DFT results

[r2SCAN+D3(BJ)+SOC] orthorhombic AlLa3Mg (Cmcm): volume = 29.8 Å^3/atom